Simulation summary

OH-terminated amorphous SiO2 (4.1 OH nm⁻²), band of the antisymmetric deformation of CH3 bonded to C (mixed with the bend of CH bonded to two C and Ru; 3 modes per cell) at the reacting site before the step O-H* + O-Ru(EtCp)* → (O)2Ru* + EtCpH (earlier: Ru(EtCp)(dmpd) binds at O-H and loses dmpd as Hdmpd; dmpd = 2,4-dimethylpentadienyl), 1.5 nm² per periodic cell by r2SCAN+rVV10 (remark: such values missed their lab check in r2SCAN+rVV10; one small patch, and a learned potential made the glass) -> intensity-weighted ⟨ν̃_harm⟩ 1490 1/cm, harmonic frequency of the deuterated isotopologue (D replacing H) 1246 1/cm